{"compound": "cubic NbPt3", "space_group": "Pm-3m", "system": "(001) biaxial strain, ε = +1%", "method": "CHGNet 0.3.0 (machine-learned potential)", "energy relative to the unstrained structure [meV atom⁻¹]": 0.930, "mean in-plane normal stress in the tension-positive convention [GPa]": 0.830}
{"compound": "brookite TiO2", "space_group": "Pbca", "system": "+1.6% uniaxial strain along [001]", "method": "r2SCAN+D3(BJ)-ATM", "energy relative to the unstrained structure [meV atom⁻¹]": 1.863, "axial stress under uniaxial loading (tensile positive) [GPa]": 3.495}